{"formula": "KNiPuF6", "sg": "P312, trigonal", "xc": "r²SCAN+U", "nearest-neighbour bond length d(Ni–F) [Å]": 2.02, "nearest-neighbour bond length d(Pu–F) [Å]": 2.29, "nearest-neighbour bond length d(K–F) [Å]": 2.68}
{"formula": "La2Ru3", "sg": "Fdd2, orthorhombic", "xc": "DFT-r2SCAN", "La 5d orbital occupancy per atom": 2.1, "centroid of the occupied La 5d PDOS (EF = 0) [eV]": -2.23, "La 4f orbital occupancy per atom": 0.2, "centroid of the occupied La 4f PDOS (EF = 0) [eV]": -1.67, "Ru 4d orbital occupancy per atom": 7.2, "centroid of the occupied Ru 4d PDOS (EF = 0) [eV]": -2.49}
{"formula": "AgNb3S6", "sg": "P6_3/mcm, hexagonal", "xc": "DFT-r2SCAN", "bare plasma frequency ωpl [eV]": 2.49, "Fermi-surface rms average of vF [×10⁵ m/s]": 2.87, "product of electrical resistivity ρ and carrier mean free path λ [×10⁻¹⁶ Ω m²]": 23.8, "minimum plasma frequency [eV]": 0.92, "highest plasma frequency ωp in any direction [eV]": 2.98, "product of resistivity and electron mean free path along the most favourable axis [×10⁻¹⁶ Ω m²]": 16.8}
{"formula": "KFe(NO3)(PO4)", "sg": "P-1, triclinic", "xc": "DFT-HSE06", "largest magnitude of the magnetisation integrated over one Fe-centred atomic sphere [μB]": 4.01}
{"formula": "Pb2RuCl8", "sg": "C2/m, monoclinic", "xc": "r²SCAN+rVV10", "Pb-site Vzz [×10²¹ V/m²]": -12.7, "Pb-site field-gradient asymmetry parameter": 0.52, "Ru-site Vzz [×10²¹ V/m²]": 10.3, "Ru-site field-gradient asymmetry parameter": 0.09, "Ru quadrupolar coupling magnitude [MHz]": 114, "highest pure quadrupole resonance frequency of ruthenium [MHz]": 34.2}
{"formula": "SrY2Te4", "sg": "P2/m", "xc": "r²SCAN+rVV10", "elastic constant C46 [GPa]": 8.5}
{"formula": "LaCuW2O8", "sg": "P-1, triclinic", "xc": "DFT-HSE06", "computed electronic band gap [eV]": 2.70}
{"formula": "Mn(PO4)F", "sg": "P-1, triclinic", "xc": "r²SCAN+U shifted to the HSE06 gap", "n (λ = 589 nm, E at 48° to a)": 2.24, "n(589 nm) at 33° from the b axis": 2.44, "principal refractive index at 589 nm (axis inclined 16° to c)": 2.77}
{"formula": "La2Ni2Al3", "sg": "C2/m, monoclinic", "xc": "DFT-r2SCAN", "nearest-neighbour bond length d(Ni–Al) [Å]": 2.44, "nearest-neighbour bond length d(La–Ni) [Å]": 2.98}
{"formula": "ErCo2Si2", "sg": "I4/mmm", "xc": "DFT-r2SCAN", "position of the reflectivity dip [nm]": 480, "dip reflectance [%]": 38}
{"formula": "TiPt2Cu2", "sg": "C2/m", "xc": "DFT-r2SCAN", "nearest-neighbour bond length d(Ti–Pt) [Å]": 2.61, "nearest-neighbour Cu–Cu distance [Å]": 2.64}
{"formula": "Ti3AsN2", "sg": "P63/mmc", "xc": "DFT-r2SCAN", "bare plasma frequency ωpl [eV]": 4.50, "Fermi-surface rms average of vF [×10⁵ m/s]": 3.92, "product of electrical resistivity ρ and carrier mean free path λ [×10⁻¹⁶ Ω m²]": 10.4, "minimum plasma frequency [eV]": 4.16, "highest plasma frequency ωp in any direction [eV]": 5.12, "product of resistivity and electron mean free path along the most favourable axis [×10⁻¹⁶ Ω m²]": 8.89}
{"formula": "Zr5Ga2Bi", "sg": "I4/mcm", "xc": "DFT-r2SCAN", "interband imaginary permittivity ε″ at 3 eV": 13, "interband imaginary permittivity ε″ at 5 eV": 9.5}
{"formula": "LaCuTa2O7Br", "sg": "P4/mmm, tetragonal", "xc": "r²SCAN+U", "cell volume per atom [A^3/atom]": 14.8}
{"formula": "RbUOSe2", "sg": "P2_1/m, monoclinic", "xc": "r²SCAN+rVV10", "Rb-site Vzz [×10²¹ V/m²]": 3.01, "Rb-site field-gradient asymmetry parameter": 0.18, "Rb quadrupolar coupling magnitude [MHz]": 9.73, "highest pure quadrupole resonance frequency of rubidium [MHz]": 4.89, "O-site Vzz [×10²¹ V/m²]": -1.08, "O-site field-gradient asymmetry parameter": 0.12}
{"formula": "FeNi6Zn2", "sg": "P-62m, hexagonal", "xc": "DFT-r2SCAN", "ratio of absorption cross-section to particle volume for a small sphere suspended in water at wavelengths of 400 to 700 nm [μm²/μm³]": 16, "ratio of absorption cross-section to particle volume for a small sphere suspended in water at wavelengths of 700 to 1350 nm [μm²/μm³]": 4.3}
{"formula": "Sc3Ag2In4", "sg": "C2/m, monoclinic", "xc": "DFT-r2SCAN", "average Sc Bader charge [e]": 1.39, "average Ag Bader charge [e]": -0.89, "average In Bader charge [e]": -0.60}
{"formula": "TiSbS4", "sg": "P2/m, monoclinic", "xc": "r²SCAN+rVV10", "Ti-site Vzz [×10²¹ V/m²]": -1.50, "Ti-site field-gradient asymmetry parameter": 0.22, "Ti quadrupolar coupling magnitude [MHz]": 8.97, "highest pure quadrupole resonance frequency of titanium [MHz]": 1.91, "Sb-site Vzz [×10²¹ V/m²]": 2.91, "Sb-site field-gradient asymmetry parameter": 0.69}
{"formula": "V2WMo2", "sg": "C2/m, monoclinic", "xc": "DFT-r2SCAN", "elastic constant C46 [GPa]": -18.6}
{"formula": "Rb2KF6", "sg": "Pm", "xc": "r²SCAN shifted to the HSE06 gap", "computed absorption onset relative to the band gap [eV]": 0.04, "direct-transition absorption onset at α = 10 × 10⁴ cm⁻¹ [eV]": 4.01, "coefficient of direct absorption for 589 nm light [per μm]": 0.00, "ideal solar cell efficiency for a 0.5 μm thick absorber with direct absorption only [%]": 0.0}
{"formula": "Ca3Ag4In4", "sg": "Immm", "xc": "DFT-r2SCAN", "bare plasma frequency ωpl [eV]": 4.39, "Fermi-surface rms average of vF [×10⁵ m/s]": 6.22, "product of electrical resistivity ρ and carrier mean free path λ [×10⁻¹⁶ Ω m²]": 17.7, "minimum plasma frequency [eV]": 3.83, "highest plasma frequency ωp in any direction [eV]": 4.67, "product of resistivity and electron mean free path along the most favourable axis [×10⁻¹⁶ Ω m²]": 16.0}
{"formula": "La5Ag2Au5", "sg": "C2/m", "xc": "DFT-r2SCAN", "La 5d orbital occupancy per atom": 2.2, "centroid of the occupied La 5d PDOS (EF = 0) [eV]": -2.32, "La 4f orbital occupancy per atom": 0.2, "centroid of the occupied La 4f PDOS (EF = 0) [eV]": -2.24, "Ag 4d orbital occupancy per atom": 9.7, "centroid of the occupied Ag 4d PDOS (EF = 0) [eV]": -5.43}
{"formula": "Sc6As2PS3", "sg": "C2/m, monoclinic", "xc": "DFT-r2SCAN", "interband imaginary permittivity ε″ at 0.5 eV": 11, "interband imaginary permittivity ε″ at 0.75 eV": 3.7, "interband imaginary permittivity ε″ at 1 eV": 1.8, "interband imaginary permittivity ε″ at 1.25 eV": 1.3, "interband imaginary permittivity ε″ at 1.5 eV": 2.1, "interband imaginary permittivity ε″ at 2 eV": 4.7}
{"formula": "Na2(H6TeO6)(SO4)", "sg": "Cc, monoclinic", "xc": "DFT-r2SCAN", "nearest-neighbour bond length d(H–O) [Å]": 0.98, "nearest-neighbour bond length d(S–O) [Å]": 1.47, "nearest-neighbour bond length d(Te–O) [Å]": 1.90, "nearest-neighbour bond length d(Na–O) [Å]": 2.30}
{"formula": "Nb4InC2Se", "sg": "P-6m2, hexagonal", "xc": "DFT-r2SCAN", "In-site Vzz [×10²¹ V/m²]": -22.5, "In-site field-gradient asymmetry parameter": 0.00, "In quadrupolar coupling magnitude [MHz]": 419, "highest pure quadrupole resonance frequency of indium [MHz]": 69.9, "C-site Vzz [×10²¹ V/m²]": 0.28, "C-site field-gradient asymmetry parameter": 0.00}
{"formula": "CsNiScF6", "sg": "Imma", "xc": "DFT-HSE06", "computed electronic band gap [eV]": 6.20}
{"formula": "TaNb2Se4S2", "sg": "Cm, monoclinic", "xc": "r²SCAN+rVV10", "Ta-site Vzz [×10²¹ V/m²]": -16.6, "Ta-site field-gradient asymmetry parameter": 0.14, "Ta quadrupolar coupling magnitude [MHz]": 1271, "highest pure quadrupole resonance frequency of tantalum [MHz]": 272}
{"formula": "Ca3PtGa3Si2", "sg": "P-62m, hexagonal", "xc": "DFT-r2SCAN", "reflectivity (450 nm) [%]": 55, "reflectivity (550 nm) [%]": 56, "reflectivity (633 nm) [%]": 53, "reflectivity (650 nm) [%]": 53}
{"formula": "La5Ni2Cu", "sg": "I4/mcm, tetragonal", "xc": "DFT-r2SCAN", "Ni magnetic moment [μB]": 0.10, "Cu magnetic moment [μB]": 0.04}
{"formula": "Ba2Ta2O7", "sg": "Imma, orthorhombic", "xc": "DFT-r2SCAN", "⟨V_Bader⟩(Ba) [Å3]": 23.0, "⟨V_Bader⟩(Ta) [Å3]": 9.2, "⟨V_Bader⟩(O) [Å3]": 14.1}
{"formula": "CaYbNBr", "sg": "R3m, rhombohedral", "xc": "DFT-r2SCAN", "nearest-neighbour bond length d(Yb–N) [Å]": 2.41, "nearest-neighbour bond length d(Ca–N) [Å]": 2.48, "nearest-neighbour bond length d(Ca–Br) [Å]": 3.04}
{"formula": "Ti8GaSb2", "sg": "C2/m", "xc": "DFT-r2SCAN", "maximum spin moment within an atomic sphere [μB]": 0.86}